Crystal  Symmetry  System  Theory  Result
LaMnRuP₂ (lanthanum manganese ruthenium phosphide)  I4̄m2  -  DFT (r2SCAN)  lattice constant a 3.991 Å; lattice constant c 10.64 Å
CoAgCu  C2/m  neutral Cu-on-Co antisite, 36-atom cell, from the pure elements  DFT-PBEsol  defect formation energy -0.24 eV
CaAl₂O₄ (calcium monoaluminate)  P2₁/m  Sn-on-Al substitution (site 1 of 2), 1-in-8 replacement  DFT-PBEsol  substitution energy 6.21 eV
Rb₂LiRhBr₆ (rubidium lithium rhodium bromide)  P3̄m1  -  SevenNet-l3i5+D3(BJ) (machine-learned potential)  energy of formation -1.43 eV per atom
Zr₆Sc₂SO  Fm3̄m  -  MACE-MPA-0 (machine-learned potential)  shear modulus (Hill average) 45.99 GPa; Young's modulus (Hill average) 120.7 GPa; highest zone-centre vibration of the computed cell 457.2 cm⁻¹; energy of mixing from ScZr3O and ScZr3S in the Pm-3m structure -13.00 meV/atom; Poisson's ratio (Hill average) 0.312; longitudinal speed of sound in a polycrystal 5.571 km/s
ZrCu2Sn  P63/mmc  -  MACE-MPA-0 (machine-learned potential)  shear modulus (Hill average) 38.02 GPa; Young's modulus (Hill average) 103.8 GPa; elastic constant C11 176.6 GPa; elastic constant C12 135.3 GPa; elastic constant C13 77.90 GPa; elastic constant C33 214.6 GPa
intermetallic Sc₂ZnAl₃  P6₃/mmc  (101̄0) slab, 4.6 Å thick  DFT (r2SCAN)  work function 3.68 eV
Ga5As4Sb  I-4m2  -  EV93  computed widest gap near the Fermi level 0.643 eV; computed gap between filled and empty levels 0.643 eV
MnCoSb  Fm-3m  Pb substituting for Sb (site 1 of 2), 1 in 8  DFT-PBEsol  density of states within about 0.4 eV of the Fermi level 0.452 states/eV per atom; spin polarisation near the Fermi level 19.23 %; net spin moment of the cell 29.03 μB; largest spin moment on one atom 3.525 μB
ScPdCuSn  F-43m  Al substituting for Sn, 1 in 8  DFT-PBEsol  substitution energy -0.13 eV
intermetallic Hf₂Ti₃Rh  R3̄m  neutral Ti vacancy defect, cell size N_atoms = 24  optPBE-vdW  density of states within about 0.4 eV of the Fermi level 1.251 states/eV per atom
intermetallic Sc₃Au₂Cu  P3̄m1  -  PET-OMAD-S (machine-learned potential)  bulk modulus 103 GPa